{"formula": "Si migration along the Si¹⁺–Si¹⁺–O path at the Si(110)/SiO2 interface under -0.1% strain (model A, entry 61, Si–Si = 2.31 Å, ∠Si–O–Si = 150°)", "xc": "HSE06 (CP2K, on a learned potential's structure)", "ΔE of the hop [eV]": -2.18}
{"formula": "P_Si defect at film site 1 of Si/a-Ti0.50Si0.50 interface sample 11 (coordination environment: 6 Ti, 2 Si)", "xc": "r2SCAN", "excess volume introduced by the dopant [Å3]": -1.96, "residual energy following removal of the dopant impurity [eV]": 4e-05, "absolute value of the volume change that persists after the dopant is removed [Å3]": 0.15}
{"formula": "a Σ7(123) grain boundary in Mo with its roomy atom taken out, in a 2-fold cell", "xc": "LDA (CP2K, on a learned potential's structure, transmission mesh ang: 130)", "grain boundary specific resistivity [fΩ m²]": 0.83}
{"formula": "O on the Pd(111)-supported Ru monolayer with an interlayer of Pt (slab strained by +0.8%)", "xc": "BEEF-vdW (VASP, free layers: 3, k points: 12, layers: 6, spin orbit: False)", "adsorption energy E_ads of O at 1/4 monolayer [eV]": -3.01}
{"formula": "reaction in which AlF inserts into the bond between H3Si and SiH2F", "xc": "CCSD(T) at the basis limit", "E(TS) − E(separated reactants) for insertion [kJ mol⁻¹]": 102.31, "net energy change from reactants to products [kJ mol⁻¹]": -47.25}
{"formula": "Pb diffusion hop via O-Ge-O, with Ge on the Si⁴⁺ site, in SiO2/Si(111) interface model A (around site 1, ∠Si-O-Si = 117° and 117°)", "xc": "HSE06", "formation energy referenced to the atom in crystalline Si [eV]": 0.7, "ΔE of the hop [eV]": 0.580}
{"formula": "Cu Σ13(134) GB with interstitial O at site 1", "xc": "r2SCAN (our DFT code, on a learned potential's structure)", "grain boundary specific resistivity [fΩ m²]": 0.55}
{"formula": "Sb hopping along Si³⁺-O-Si⁴⁺ at a Si(110)/SiO2 interface, model C (across 5: Si-O-Si 132°)", "xc": "HSE06 (CP2K, on relaxed structures)", "ΔE of the hop [eV]": 0.100}
{"formula": "P for Si in plane 1 (site 3, with 4 Ti and 2 Si as neighbours) at a contact of amorphous Ti0.50(Si,Ge)0.50 on Si0.5Ge0.5, sample 6", "xc": "a tunnelling model on HSE06 with spin–orbit coupling", "log₁₀(ρc in Ω·cm²)": -8.69}
{"formula": "arsenic diffusing by the O-Si⁴⁺-O route where SiO2 meets the Si(111) substrate (interface model A, around site 14, Si-O-Si bridging angles 139° and 118°)", "xc": "HSE06 (VASP, on relaxed structures, arrangements: 8, force limit: 0.015)", "formation energy referenced to the atom in crystalline Si [eV]": 6.06}
{"formula": "silicon contacted by amorphous Co0.50Si0.50 (sample 1) with Al in place of Si at site 1 of plane 4 (4 neighboring Si atoms)", "xc": "a tunnelling model on HSE06 with spin–orbit coupling", "log₁₀(ρc in Ω·cm²)": -9.34}
{"formula": "Ru (10-13) GB with C_i (site 1) + O_Ru (tight site)", "xc": "LDA (SIESTA, on a learned potential's structure, basis: double-ζ polarised, grid ry: 400, mesh ang: 28, reach ang: 12, transmission mesh ang: 130)", "grain boundary specific resistivity [fΩ m²]": 0.594}
{"formula": "O migration along the Si²⁺–Si³⁺–O path at the Si(001)/SiO2 interface (model B, entry 16, Si–Si distance 2.32 Å, Si–O–Si angle 138°)", "xc": "HSE06", "formation energy referenced to the atom in crystalline Si [eV]": -1.94}
{"formula": "monolayer Pd/Pt(111) surface with oxygen adsorbed from 1000 L of O2 at 250 K", "xc": "kinetic Monte Carlo on r2SCAN (VASP)", "θO [ML]": 0.24}
{"formula": "Cu Σ13(510) GB (configuration 2)", "xc": "LDA (SIESTA, unrelaxed, basis: double-ζ polarised, mesh ang: 28, transmission mesh ang: 300)", "grain boundary specific resistivity [fΩ m²]": 0.146}
{"formula": "Σ5 (310) boundary in molybdenum containing a substitutional sulfur impurity at the expanded site", "xc": "HSE06 (VASP, on a learned potential's structure, coarse mesh)", "mean segregation energy ΔE_seg per point defect [eV]": -2.62}
{"formula": "Si⁰ → Si²⁺ → O hop of H in Si(001)/SiO2 interface model B (entry 20, d_Si-Si = 2.36 Å, θ_Si-O-Si = 142°, q = +1)", "xc": "HSE06", "E_f (relative to the atom in c-Si and the same-charge host) [eV]": -1.44, "ΔE of the hop [eV]": 0.07, "Em [eV]": 1.63}
{"formula": "O* on the Pt(111)-supported Ru monolayer with -3% applied strain", "xc": "the mean of r2SCAN and BEEF-vdW", "adsorption energy E_ads of O at 1/4 monolayer [eV]": -2.88, "energy to exchange the top two layers with adsorbed oxygen [eV atom⁻¹]": 0.50}
{"formula": "(11-22) ruthenium grain boundary containing an interstitial carbon impurity in cavity 3", "xc": "r2SCAN (VASP, on a learned potential's structure, cutoff ev: 450, mesh ang: 32, semicore: True)", "mean segregation energy ΔE_seg per point defect [eV]": 0.12, "grain-boundary energy γGB [J m-2]": 0.87}
{"formula": "O on the Cu(111)-supported Co monolayer with an interlayer of Ni (slab strained by +3%)", "xc": "r2SCAN (our DFT code, free layers: 2, k points: 12, layers: 4)", "adsorption energy E_ads of O at 1/4 monolayer [eV]": -3.15}
{"formula": "oxygen on Pd(111) at +2% strain", "xc": "BEEF-vdW (VASP, free layers: 2, k points: 12, layers: 4)", "adsorption energy E_ads of O at 1/4 monolayer [eV]": -1.28, "frequency of the oxygen vibration normal to the surface at 1/4 ML coverage [cm^-1]": 403}
{"formula": "oxygen on the (111) face of silver", "xc": "r2SCAN (VASP, four layers)", "adsorption energy E_ads of O at 1/4 monolayer [eV]": -0.45, "frequency of the oxygen vibration normal to the surface at 1/4 ML coverage [cm^-1]": 394}
{"formula": "O-covered Pt(111) prepared by dosing 3 L of O2 at 400 K", "xc": "kinetic Monte Carlo on the mean of r2SCAN and BEEF-vdW", "remark": "a saddle wasn't confirmed", "θO [ML]": 0.00}
{"formula": "Cu Σ13(510) GB with interstitial S at site 1", "xc": "r2SCAN", "excess volume ΔV/A [Å]": 0.733, "grain boundary specific resistivity [fΩ m²]": 0.47}